Calculated properties

GGA-PBEsol run on tetragonal barium strontium titanium oxide (Ba₂SrTi₃O₉) in #99, (001) in-plane biaxial strain of +2.4%, no out-of-plane cell relaxation finished: mean nearest-neighbour distance = 2.103 Å, smallest first-neighbour distance of titanium = 1.813 Å, longest Ti bond length in the first coordination shell = 2.217 Å
GGA-PBE run on Ga3AsSb2 in Cc, Cc order (remark: doubtful: it includes the strain energy of another functional's geometry) finished: relative energy vs. Imm2 ordering = -1.311 meV/atom